- excess hydrogen atom in a-Ta50N32O18, mean over cells, without zero-point energy: RPBE on rescaled r²SCAN geometries (remark: not checked against measurements; for H in metallic glasses such barriers are mostly above the measured ones; a learned potential made the glass) activation energy of permeability (per atom, from H2 gas) 0.75 eV, Ea,diff 1.10 eV
- excess fluorine atom in a-TiSi, mean over cells, without zero-point energy: PBEsol on rescaled r²SCAN geometries (remark: not checked against measurements; a saddle's energy may be too low, if the glass itself settled; for H in metallic glasses such barriers are mostly above the measured ones; a learned potential made the glass) activation energy of permeability (per atom, from F2 gas) -1.14 eV
- excess oxygen atom in a-Ta50Si20N30, in one cell, at the highest saddle of the easiest endless path, with nearby atoms Ta 1.96, Ta 1.96, Ta 1.97 Å away, without zero-point energy: r2SCAN (remark: not checked against measurements; for H in metallic glasses such barriers are mostly above the measured ones; a learned potential made the glass) activation energy for permeation per atom relative to triplet O2 gas -1.14 eV
- excess chlorine atom in a-MoN, in one cell, at the highest saddle of the easiest endless path, with nearby atoms Mo 2.24, Mo 2.32, Mo 2.41, Mo 2.43, N 2.44, N 2.47, N 2.56 Å away, without zero-point energy: RPBE on rescaled r²SCAN geometries (remark: not checked against measurements; for H in metallic glasses such barriers are mostly above the measured ones; a learned potential made the glass) activation energy of permeability (per atom, from Cl2 gas) 3.60 eV
- excess chlorine atom in a-Ta2N, in one cell, at the highest saddle of the easiest endless path, with nearby atoms Ta 2.34, Ta 2.38, Ta 2.46, Ta 2.48, Ta 2.57, N 2.68, Ta 2.77, Ta 2.89 Å away, without zero-point energy: RPBE on rescaled r²SCAN geometries (remark: not checked against measurements; for H in metallic glasses such barriers are mostly above the measured ones; a learned potential made the glass) activation energy of permeability (per atom, from Cl2 gas) 3.41 eV
- excess oxygen atom in a-TaC, mean over cells, without zero-point energy: PBEsol on rescaled r²SCAN geometries (remark: not checked against measurements; for H in metallic glasses such barriers are mostly above the measured ones; a learned potential made the glass) activation energy for permeation per atom relative to triplet O2 gas -0.37 eV
- excess fluorine atom in a-WN, in one cell, at the highest saddle of the easiest endless path, with nearby atoms W 1.94, N 2.13, W 2.35 Å away, without zero-point energy: RPBE on rescaled r²SCAN geometries (remark: not checked against measurements; for H in metallic glasses such barriers are mostly above the measured ones; a learned potential made the glass) activation energy of permeability (per atom, from F2 gas) 0.31 eV, Ea,diff 2.43 eV
- excess chlorine atom in a-Ta36Si14N50, in one cell, at the highest saddle of the easiest endless path, with nearby atoms Si 2.12, N 2.29, Ta 2.45, Ta 2.85, Ta 3.09 Å away, without zero-point energy: r2SCAN (remark: not checked against measurements; for H in metallic glasses such barriers are mostly above the measured ones; a learned potential made the glass) activation energy of permeability (per atom, from Cl2 gas) 3.94 eV